With r2SCAN, we obtain for AgCd2AlO4 (space group I-42m) an E_f of -1.63 eV per atom. Calculations on Ca2In2O5 (space group Pnma) with HSE06 yield an E_f of -2.20 eV per atom. With r2SCAN, we obtain for LaMg4Ni (space group Pmma) an E_f of -0.14 eV per atom. Calculations on LiNbO3-type O3SnZn (space group R3c) with r²SCAN+rVV10 yield an E_f of -1.81 eV per atom. Calculations on Mn7O14Si3 (space group P21) with r2SCAN yield an E_f of -2.34 eV per atom. Calculations on B3CoV (space group Cmcm) with r²SCAN+rVV10 yield an E_f of -0.61 eV per atom. Calculations on Cu2S2Se2SiZn (space group C2) with r2SCAN yield an E_f of -0.58 eV per atom. Calculations on Tb2Ti2O7 (space group Fd-3m) with HSE06 yield an E_f of -3.49 eV per atom. Calculations on Zr4PbC3 (space group R-3m) with r2SCAN yield an E_f of -0.90 eV per atom. With r2SCAN, we obtain for As6NiP2Ru3 (space group P2/m) an E_f of -0.43 eV per atom. Calculations on rock-salt YSb (space group Fm-3m) with r2SCAN yield an E_f of -1.40 eV per atom. Measurements on it find a formation enthalpy of -53 kcal/mol (NaCl type). With r²SCAN+rVV10, we obtain for Ca4Te5Y (space group I4/mmm) an E_f of -1.84 eV per atom.